Simulation summary

Compound & Case & Method & Remark & Reaction energy of the ligand's uptake [eV] \\
\hline
α-AlF3(01-12) + 1 AlF3 & reaction Al(C2H5)2* + F* + C2H6(g) → Al(C2H5)3* + HF(g) at the added Al atom (originally bonded to 5 F), 1.92 nm² cell & r²SCAN+rVV10 & not checked against measurements; a state may be metastable & 3.04 \\
fluorinated α-Al2O3(0001) with 15.3 F/nm² & reaction Al(HCOO)2* + F* + HCOOH(g) → Al(HCOO)3* + HF(g) at a top Al atom (originally bonded to 3 O and 3 F), 1.37 nm² cell & r²SCAN+rVV10 & not checked against measurements & 0.18 \\
amorphous HfO2 with 6.7 F/nm² & reaction Hf(OCH3)* + F* + Si(CH3)3(OCH3)(g) → Hf(OCH3)2* + SiF(CH3)3(g) at a top Hf atom (originally bonded to 5 F and 1 O), 1.19 nm² cell & RPBE//r²SCAN+rVV10 & not checked against measurements; one patch of a glass that a learned potential made; the surface is metastable, as it has a lower form & -0.22 \\